Within DFT-HSE06, CrKTe3 (No. 63) is found to have a calculated band gap of 0.00 eV. trisodium orthovanadate (No. 114) was studied in DFT-r2SCAN, where its calculated least direct gap equals 4.44 eV. Within DFT-PBEsol, Pd3Te4 (No. 221) is found to have a density of 8.53 g/cm³ and a states at Fermi level of 0.83 per eV per atom. Within r2SCAN+rVV10, K4ZnAs2 (R-3m) is found to have a density of 2.47 g/cm³, an energy above competing phases of -50 meV/atom and a cohesive energy of 2.21 eV/atom. tin(II) oxide (No. 198) was studied in DFT-HSE06, where its calculated band gap equals 2.92 eV. Experiment gives SnO (P4/nmm) a band gap of 0.7 eV. Within r2SCAN+rVV10, KHgBrCl (I4/mmm) is found to have a net moment of 0.00 μB per atom. molybdenum sulfoselenide (No. 186) was studied in HSE06+D3, where its energy of formation equals -0.86 eV per atom. Within DFT-r2SCAN, Al3Re (No. 71) is found to have an energy of formation of -0.21 eV per atom. NbCuTl2Te4 (No. 5) was studied in DFT-HSE06, where its calculated least direct gap equals 1.53 eV and its calculated band gap with spin-orbit coupling equals 0.77 eV. Within r2SCAN+rVV10, rhombohedral stannous telluride is found to have a density of 6.40 g/cm³, an energy above competing phases of -56 meV/atom and a cohesive energy of 3.27 eV/atom. In the lab, SnTe (Fm-3m) shows a cohesive energy of 568 kJ/mol (heats of formation). In the lab, SnTe (cubic, Fm-3m) shows a density of 6.45 g/cm³. SnThS (No. 129) was studied in DFT-r2SCAN, where its energy of formation equals -1.51 eV per atom. Within DFT-r2SCAN, caesium hexafluorohafnate (No. 164) is found to have a density of 5.27 g/cm³, an energy above competing phases of -43 meV/atom and a cohesive energy of 5.16 eV/atom. Na5I3Br2 (No. 71) was studied in r2SCAN+rVV10, where its energy of formation equals -1.59 eV per atom. CsCrBr3 (C2/c) was studied in r2SCAN+rVV10, where its density-of-states mass of the electrons equals 8.10 mₑ, its electron mass in the lightest direction equals 1.98 mₑ, its electrons' distance to the next band at their edge equals 2.04 eV, its density-of-states mass of the holes equals 7.60 mₑ, its hole mass in the lightest direction equals 4.95 mₑ and its hole mass in the heaviest direction equals 25.53 mₑ. Within r2SCAN+rVV10, Sn2SO4F2 (No. 3) is found to have a calculated band gap of 3.03 eV. SnBa2BrF5 (No. 99) was studied in DFT-r2SCAN, where its energy of formation equals -3.37 eV per atom.